Calculated properties

## monoclinic titanium tantalum niobium carbide TiTa3Nb2C3 in Cm, -1% (001) biaxial strain
r²SCAN results
cell volume per atom: 13.6 Å³/atom

## TiO2(B), +1.5% (001) biaxial strain
GFN1-xTB (tight binding) results
strain energy Es: 4.197 meV/atom
average in-plane stress (σxx + σyy)/2 (tensile > 0): 4.105 GPa

## NiAs2O6 in P-31m
SevenNet-0 (machine-learned potential) results
cell volume per atom: 10.2 Å³/atom

## tetragonal Ba1 I2 O2 Zr1 in P4mm
SevenNet-0+D3(BJ) (machine-learned potential) results
elastic constant C44: 9.60 GPa
Poisson's ratio (Voigt–Reuss–Hill average): 0.265

## tetragonal barium lead tin oxide Ba2PbSn3O9 in P4/mmm
SCAN results
remark: doubtful: it includes the strain energy of another functional's geometry
heat of formation: -2.18 eV per atom

## W2SSe2Te in Cm
MACE-MPA-0+D3(BJ) (machine-learned potential) results
bulk modulus K: 74 GPa

## trigonal Al3 As2 Sb1 in P3m1
MACE-MPA-0 (machine-learned potential) results
cell volume per atom: 25.2 Å³/atom

## trigonal Nb2 Pt3 S1 Se9 in P3m1
optB88-vdW results
electronic DOS in a window of about ±0.4 eV centered on the Fermi energy: 0.410 states/eV per atom